DFT results

- CaLaCo2Ge4 [Amm2]: r²SCAN theoretical band gap Eg 0.00 eV
- Cs2Cu2ZrTe4 [C222]: HSE06 theoretical band gap Eg 1.90 eV